formula, space group, functional, calculated widest gap in the density of states around EF [eV], calculated occupied-unoccupied gap [eV]
AuAsS4, P-1, r2SCAN+D3(BJ), 1.188, 1.188